r2SCAN on r2SCAN+rVV10 geometries predicts that a surface Co atom (bonded to H and 9 Co; level with the adsorbate-free surface's top heavy atom; one of 4 alike) beside reacted H2Se (split into Se (on Co) and 2 × H (on Co)) on clean Co(0001) surface (adsorbed at a surface density of 1.19 × 10¹⁴ per cm²) (remark: other products may be lower) has a Bader charge of Co (ground state) of 0.07 e, a Bader charge of Co (with the core hole, counting its charge) of -0.05 e, a local spin moment of Co (ground state) of 1.80 μB and a local spin moment of Co (with the core hole) of 0.46 μB.